Calculated properties

Compound & Symmetry & System & Theory & Result \\
\hline
CuPt-ordered GaAlAs2 & R3m & +3.6% biaxial strain in the (0001) plane, other dimensions held & DFT-PBE & mean distance to the nearest neighbour 2.514 Å; shortest distance from Ga to its first shell of neighbours 2.521 Å; longest distance from Ga to its first shell of neighbours 2.562 Å \\
Na2BiNbO6 & R3 & - & DFT-PBEsol & density 5.904 g/cm³; mean distance to the nearest neighbour 2.057 Å; lattice constant a 5.588 Å; mean distance from the Bi site to its 6 nearest neighbours 2.101 Å \\